First-principles data

With rev-vdW-DF2, we obtain for free-standing h-BN monolayer with an Ge adatom (remark: not checked against measurements) a binding energy of the free neutral atom to the sheet (positive if bound) of 0.64 eV. With DFT-HSE06, we obtain for an adatom of Ag on free-standing monolayer InSe (remark: not checked against measurements) a binding energy of the free neutral atom to the sheet (positive if bound) of 0.51 eV. Calculations on an adatom of Cs on free-standing monolayer 2H-WSe2 with rev-vdW-DF2 (remark: depends on the cell's size; not checked against measurements) yield a binding energy of the free neutral atom to the sheet (positive if bound) of 1.29 eV. Calculations on Cs adatom on a freestanding 2H-MoS2 monolayer with rev-vdW-DF2 (remark: depends on the cell's size; not checked against measurements) yield a binding energy of the free neutral atom to the sheet (positive if bound) of 1.96 eV. With DFT-HSE06, we obtain for an adatom of Si on free-standing monolayer 1T-HfS2 (remark: depends on the cell's size; not checked against measurements) a binding energy of the free neutral atom to the sheet (positive if bound) of 1.99 eV.